Formula & Method & Remark & Result \\
\hline
gas-phase dissociation As(OH)(OiPr)2⁺ → As(OH)(OiPr) + OiPr⁺ (rearranged) & ωB97M-V//ωB97X-D3(BJ) & not checked against measurements & dissociation energy at 0 K 0.10 eV \\
a single Cu adatom on Pt(111) under 1.5% of biaxial tension & r2SCAN+rVV10 & this method missed its lab check on metal adatoms; the slab's magnetism may be an artefact & adsorption energy from the free atom (negative if bound) -3.761 eV \\